First-principles data

Q: What does transition-state theory on r²SCAN+rVV10 (no better than guessing on published processes) give for the initial uptake of HfCl4 after the inhibitor acetylacetone (enol) (100 Pa; a full layer wherever it stays) on bare Cu(111) vs. β-Si3N4(0001) (6.0 nm⁻² OH, 6.0 nm⁻² NH) (precursor at 10 Pa) (remark: this method missed its lab check on sticking probabilities; first steps on ideal surfaces, not a film's selectivity; the limits are for a further step that takes 1 s or no time; the slab has a lower form; this approach missed its lab check on selectivity; uptake on Cu(111) may be too high; uptake on hydroxylated Si3N4 may be too low)?
A: The lower-bound log₁₀ uptake-rate ratio, Cu(111)/hydroxylated Si3N4, at 150 °C is 0.0, the lower-bound log₁₀ uptake-rate ratio, Cu(111)/hydroxylated Si3N4, at 250 °C is 0.0, the upper limit of the base-10 logarithm of the rate of uptake on Cu(111) relative to that on hydroxylated Si3N4 at 150 °C is 6.8 and the upper limit of the base-10 logarithm of the rate of uptake on Cu(111) relative to that on hydroxylated Si3N4 at 250 °C is 6.5.